Simulation summary

Compound & Space group & Theory & Result \\
\hline
ZnVHf$_2$ & P4/mmm, No. 123 & r2SCAN meta-GGA & permittivity at 633 nm (ε1) 7.2; permittivity at 633 nm (ε2) 21 \\
Mn$_3$Na$_2$Br$_8$ & R$\bar{3}$m, No. 166 & r²SCAN+U+rVV10 & mean Bader charge (Na) 0.88 e; mean Bader charge (Mn) 1.36 e; mean Bader charge (Br) -0.73 e \\
Au$_6$MnZr & C2/m, No. 12 & r2SCAN meta-GGA & net moment 0.6 μB/atom \\
Pb$_3$Zr$_5$O & P6$_3$/mcm, No. 193 & r2SCAN meta-GGA & mean interband ε2 from 800 to 2500 nm 23 \\
La$_2$SrTe$_3$ & P$\bar{3}$m1, No. 164 & r²SCAN+rVV10 & resistivity times mean free path along worst axis 118 ×10⁻¹⁶ Ω m² \\
CaNa$_2$AsF & P4/mmm, No. 123 & r2SCAN meta-GGA & distance to the next valence band 0.00 eV \\
Sr$_4$SCl$_6$ & P4$_2$/nmc, No. 137 & r²SCAN+rVV10 & electron density of states mass 0.43 m_e; effective density of conduction states at 300 K 7.1e+18 per cm³; distance to the next conduction band 0.59 eV; hole mass 36 m_e; hole density of states mass 22 m_e; effective density of valence states at 300 K 2.6e+21 per cm³ \\
BiTl$_2$F$_5$ & Immm, No. 71 & r²SCAN shifted to the HSE06 gap & refractive index at long wavelengths 1.80; electronic permittivity 3.24; refractive index at 589 nm 1.85; birefringence at long wavelengths 0.068; birefringence at 589 nm 0.079; Abbe number 25 \\